Computed values

AgPd2RhSc4 (R-3m, rhombohedral), (10-10) facet, 5.3 Å film | r²SCAN+D3(BJ) (remark: doubtful: it includes the strain energy of another functional's geometry) | surface energy γ 1.74 J m-2